Benchmark for chalcopyrite AgFeSe2 (I-42d)

### Band gap
| source | value | notes |
|---|---|---|
| DFT-r2SCAN | 0.67 eV | calculated |
| r2SCAN+D4 | 0.66 eV | calculated |
| DFT-PBE | 0.10 eV | calculated |
| BLYP | 0.16 eV | calculated |
| HISS | 2.13 eV | calculated |
| HSE06, on the r2SCAN structure | 1.69 eV | calculated |
| HSE06+D3 | 1.65 eV | calculated |
| PBEsol with ACBN0's U's, on the r2SCAN structure | 0.57 eV | calculated |
| vdW-DF-cx | 0.00 eV | calculated |
| DFT-HSE06 | 1.69 eV | calculated |
| DFT (LDA) | 0.00 eV | calculated |
| PBE0 | 2.41 eV | calculated |
| r2SCAN+rVV10 | 0.65 eV | calculated |
| RPBE | 0.24 eV | calculated |
| lab | 0.23 eV | chalcopyrite |